When the band of the bend of CH bonded to two C and Ru (mixed with the C-C stretch of CH bonded to two C and Ru; the 4th highest in wavenumber of 7 such; 2 modes per cell) at the reacting site after the step Ru(chd)(CO)3 → Ru(chd)(CO)2* + CO (chd = 1,3-cyclohexadiene) on hydroxylated α-Al2O3(0001) slab bearing 15.3 bridging OH per square nanometer of surface (1.4 nm² cell) is calculated with rev-vdW-DF2 (remark: such values missed their lab check in r2SCAN+rVV10; the product may have lower forms), the harmonic band position averaged over modes with intensities as weights is 1077 cm-1.

We ran optB88-vdW//rev-vdW-DF2 on the reaction Si3H8* → SiH3SiH2SiH2* + H* on Si-terminated tetragonal WSi2(112) precovered with 4.0 N(CH3)2 per nm² (1.24 nm² cell) (remark: the same calculation in rev-vdW-DF2 missed its lab check on clean surfaces' barriers) and found that its intrinsic activation energy of the surface step, from the adsorbed reactant is 0.81 eV, its activation barrier for the back reaction starting from separately adsorbed products is 1.40 eV, its saddle-point energy with respect to the gaseous reactant is 0.21 eV and its ΔΔE_TS (covered − clean, each vs. gas phase) is 0.49 eV.

When the reaction O-H* + O-NbF4* → (O)2NbF3* + HF (later ligand exchange; following O-H* + NbF5 → O-NbF4* + HF; the grafted Nb is bonded to one O and one OH of the surface) on OH-terminated amorphous SiO2 (4.1 OH/nm²) (1.45 nm² cell) is calculated with RPBE//r²SCAN+rVV10 (remark: r2SCAN+rVV10 missed its lab check on barriers; a lower path may exist; one patch of a glass that a learned potential made; the saddle may be that of another motion), the forward reaction barrier, E_a,fwd is 1.03 eV, the reverse activation energy from the adsorbed products is 0.04 eV and the overall energy barrier including desorption (largest rise from any state to a later one) is 1.03 eV.

We ran rev-vdW-DF2//r²SCAN+rVV10 on fluorinated wurtzite-phase ZnO(10-10) in a rearranged configuration carrying F, with O atoms replaced at an areal density of 2.2 nm⁻², each by 2 F (1.34 nm² cell) (remark: a rebuilt layer, which a real surface needn't reach) and found that its vacuum-level shift ΔE_vac from the unmodified surface, with the slab-interior potential as reference is 0.07 eV.

We ran HSE06 on the Ca_Ga-Li_Ga complex in beta-gallium oxide (in its lowest form at each charge) (remark: the supercell may bias an open shell's anisotropy; not checked against measurements) and found that its variation in defect formation energy with Fermi level at the top of the valence band, charge state -2, isotropic volume change of -1.5% is 217 meV, its variation in defect formation energy with Fermi level at the top of the valence band, charge state -2, isotropic volume change of +1.5% is -228 meV, its strain-induced shift in formation energy under -2% in-plane biaxial strain on (001), q = -2, E_F = E_VBM is 500 meV, its strain-induced shift in formation energy under +2% in-plane biaxial strain on (001), q = -2, E_F = E_VBM is -768 meV, its formation energy change ΔE_form at the VBM for defect charge -2 (uniaxial stress ∥ [100], -1% strain) is 64 meV and its formation energy change ΔE_form at the VBM for defect charge -2 (uniaxial stress ∥ [100], +1% strain) is -69 meV.

We ran HSE06 on r²SCAN geometries on an In atom (neighbours O at 2.08, 2.14, 2.26, 2.29 and 2.32 Å; H at 1.85 Å; nearest metal In at 3.04 Å; 1.85 Å from the defect) at an O vacancy holding one H (charge -1; as H on metal; the missing O was bonded to 4 In; nearest metals In at 1.9 Å, In at 2.2 Å, In at 2.4 Å, In at 2.4 Å and In at 3.4 Å) in am-In2O3 (remark: such values missed their lab check, which had only other elements; a learned potential made the glass; it may ionize in a larger cell; metals trap two of the electrons, and in HSE06 such forms are almost never as stable as charge +1; includes a lasting rearrangement of the glass) and found that its ¹¹⁵In quadrupole coupling C_Q (eQV_zz/h) is -290 MHz and its asymmetry η_Q of the quadrupole coupling tensor is 0.56.

We ran ωB97M-V/SMD//B3LYP-D4 on INT3 of H2PO4⁻ attack on the Si-N bond of the Si₃N₄ cluster model Si(NH2)2F-N(SiH3)2 in aqueous solution (3 further explicit waters, etchant at 1 mol/L, associative path; at this point: adduct) and found that its Si-N WBO (bond to leaving group) is 0.60, its IAO net charge q(Si) of the central atom is 1.78 e and its net atomic charge of the leaving N from IAO population analysis is -1.32 e.

We ran rev-vdW-DF2 on the band of the antisymmetric La-O stretch of O bonded to Hf and three La (mixed with the Hf-O stretch of OH bonded to Hf and two La; skeletal bend at La bonded to eight O; one mode per cell) at the reacting site after the step O-H* + HfCl4 → O-HfCl3* + HCl on hydroxylated (0001) surface of hexagonal La2O3 with 10.0 OH groups per square nanometer (1.2 nm² cell) (remark: one of several forms of this termination; the product may have lower forms) and found that its avg. bond length (stretching bonds) is 2.490 Å.

We ran LC-ωPBE-D3(BJ)/SMD//B3LYP-D4 on the reaction of the OH⁻ anion with SiH2(GeH3)–GeH3 (model compound for SiGe) that cleaves the Si–Ge linkage in water (no further explicit waters, etchant at 1 mol/L, an alternative to the lowest path found, direct path with no adduct) (remark: this method missed its lab check; with so few waters the barrier may be far off; ωB97M-V's barriers for Ge and SiGe are far above those from measured etch rates) and found that its ΔG‡ at 25 °C (maximum rise in G from the reactants or any prior minimum) is 38.4 kJ mol⁻¹.

We ran HSE06 ΔSCF on r²SCAN geometries on a Te_P center in gallium phosphide (charge +1, atom: P with 4 Ga at 2.33 to 2.37 Å, 3.9 Å from the defect) (remark: such values missed their lab check, which had only other elements; one k-point can split like atoms by about 0.3 eV) and found that its P 2p core-level binding energy shift from the defect-free crystal is 0.34 eV.

We ran PBEsol ΔSCF on r²SCAN+rVV10 geometries on a surface Hf atom (bonded to 5 F and 3 O, and to N of the adsorbate; 1.6 Å below the adsorbate-free surface's top heavy atom) beside intact adsorbed N2H4 on fluorinated monoclinic HfO2(-111) surface (18.3 F/nm²) (coverage 0.76 per nm²) (remark: its lab check passed, but had no case like this; the surface is metastable, as it has a lower form; its calibration, in a metal, may not carry over; a bond of the surface opens; less sure for a transition metal in a compound) and found that its Hf 4f7/2 core-level binding energy (CLBE, from the surface's pre-adsorption vacuum level, aligned to one measured peak) is 24.26 eV.

When the B_Mg-F_O complex in magnesium oxide (charge +2, atom: B with 3 O at 1.40 to 1.41 Å and 3 Mg at 2.44 Å, part of the defect) is calculated with r²SCAN ΔSCF (remark: such values missed their lab check, which had only other elements), the B 1s core-level shift with respect to B_Mg in the +1 charge state is 0.31 eV, the initial-state contribution to the B 1s core-level shift relative to substitutional B on the Mg site in charge state +1 is 0.28 eV and the B 1s XPS shift due to final-state effects (referenced to boron substituting for magnesium in the +1 charge state) is 0.03 eV.